Simulation summary

Formula & Symmetry & Case & Theory & Remark & Isotropic ¹⁷O hyperfine constant A$_{iso}$ [MHz] & Uniaxial hyperfine constant b of the oxygen-17 nucleus (A∥ = a + 2b) [MHz] & Nuclear quadrupole coupling constant of ¹⁷O [MHz] & Spin-up minus spin-down electron count in the atom's Voronoi cell [electrons] \\
\hline
α-quartz SiO$_2$ & - & substitutional C on the Si site next to an interstitial H atom, charge 0, spin 1/2, about C1 symmetry, nucleus: O with 1 C at 1.33 Å and 1 Si at 1.60 Å, 1.33 Å from the atom with the most spin & PBEsol on HSE06 geometries & this charge is never the stable one & -56.6 & -15.4 & -9.79 & 0.099 \\
monoclinic HfO2 & P21/c & Mg on Hf's site next to a vacancy of O, charge -1, spin 1/2, on the O site with 3 Hf at a mean 2.08 Å, about C1 symmetry, nucleus: O with 3 Hf at 2.05 to 2.11 Å, 2.11 Å from the atom with the most spin & PBEsol on HSE06 geometries & - & -5.95 & -3.11 & -1.10 & 0.054 \\